Calculated properties

r2SCAN+rVV10 predicts that orthorhombic C19H12N2O2 (space group C222_1) has a mean Bader basin volume (C) of 10.0 Å³, a mean Bader basin volume (H) of 6.6 Å³, a mean Bader basin volume (O) of 15.8 Å³ and a mean Bader basin volume (N) of 13.4 Å³.

r2SCAN+rVV10 predicts that triclinic C12H8MnN10 (space group P-1) has a mean Bader basin volume (Mn) of 9.9 Å³, a mean Bader basin volume (C) of 9.4 Å³, a mean Bader basin volume (N) of 16.8 Å³ and a mean Bader basin volume (H) of 6.0 Å³.

r2SCAN+rVV10 predicts that monoclinic Tl3Mn2ZrSe6 (space group C2/m) has a mean Bader basin volume (Tl) of 28.0 Å³, a mean Bader basin volume (Mn) of 12.2 Å³, a mean Bader basin volume (Zr) of 13.7 Å³ and a mean Bader basin volume (Se) of 29.1 Å³.

DFT (r2SCAN) gives monoclinic LiNiUS3 (space group P2_1/m) a mean Bader basin volume (Li) of 3.7 Å³, a mean Bader basin volume (Ni) of 11.4 Å³, a mean Bader basin volume (U) of 19.3 Å³ and a mean Bader basin volume (S) of 25.8 Å³.

DFT (r2SCAN) predicts that CaCoN (space group P42/mmc) has a mean Bader basin volume (Ca) of 12.6 Å³, a mean Bader basin volume (Co) of 18.0 Å³ and a mean Bader basin volume (N) of 14.0 Å³.

r2SCAN+rVV10 predicts that triclinic C18H12CuN6S4 (space group P-1) has a mean Bader basin volume (Cu) of 14.6 Å³, a mean Bader basin volume (C) of 10.5 Å³, a mean Bader basin volume (N) of 19.4 Å³, a mean Bader basin volume (H) of 5.2 Å³ and a mean Bader basin volume (S) of 27.5 Å³.

r2SCAN+rVV10 gives monoclinic C8H16Au2N8Zn (space group C2/m) a mean Bader basin volume (Zn) of 9.6 Å³, a mean Bader basin volume (Au) of 26.0 Å³, a mean Bader basin volume (C) of 9.7 Å³, a mean Bader basin volume (N) of 17.0 Å³ and a mean Bader basin volume (H) of 5.1 Å³.

r2SCAN+rVV10 predicts that monoclinic C4H10N2O (space group P2_1/c) has a mean Bader basin volume (C) of 7.3 Å³, a mean Bader basin volume (H) of 5.3 Å³, a mean Bader basin volume (O) of 15.8 Å³ and a mean Bader basin volume (N) of 15.2 Å³.

r2SCAN+rVV10 predicts that tetragonal In2TeS2 (space group I4_1md) has a mean Bader basin volume (In) of 20.0 Å³, a mean Bader basin volume (Te) of 51.0 Å³ and a mean Bader basin volume (S) of 31.9 Å³.

r2SCAN+U gives rhombohedral NiIn2TiO6 (space group R3) a mean Bader basin volume (Ni) of 9.0 Å³, a mean Bader basin volume (In) of 11.8 Å³, a mean Bader basin volume (Ti) of 6.9 Å³ and a mean Bader basin volume (O) of 12.3 Å³.

DFT (r2SCAN) predicts that FrSF5 (space group Pnma) has a mean Bader basin volume (Fr) of 41.0 Å³, a mean Bader basin volume (S) of 11.1 Å³ and a mean Bader basin volume (F) of 15.8 Å³.

DFT (r2SCAN) gives ScPa3N6 (space group Cmc21) a mean Bader basin volume (Sc) of 9.8 Å³, a mean Bader basin volume (Pa) of 16.4 Å³ and a mean Bader basin volume (N) of 13.9 Å³.

DFT (r2SCAN) gives monoclinic K2PdH2F8 (space group P2_1/c) a mean Bader basin volume (K) of 19.1 Å³, a mean Bader basin volume (Pd) of 10.3 Å³, a mean Bader basin volume (H) of 1.1 Å³ and a mean Bader basin volume (F) of 16.1 Å³.

r2SCAN+rVV10 predicts that cubic Cs2SCl6 (space group Fm-3m) has a mean Bader basin volume (Cs) of 34.6 Å³, a mean Bader basin volume (S) of 11.8 Å³ and a mean Bader basin volume (Cl) of 29.5 Å³.

DFT (r2SCAN) gives tetragonal Ti2NiCu (space group P4/mmm) a mean Bader basin volume (Ti) of 10.6 Å³, a mean Bader basin volume (Ni) of 17.0 Å³ and a mean Bader basin volume (Cu) of 17.1 Å³.

DFT (r2SCAN) predicts that Na2Zn(PO4)(OH) (space group P21/c) has a mean Bader basin volume (Na) of 8.8 Å³, a mean Bader basin volume (Zn) of 10.9 Å³, a mean Bader basin volume (H) of 1.6 Å³, a mean Bader basin volume (P) of 2.9 Å³ and a mean Bader basin volume (O) of 16.9 Å³.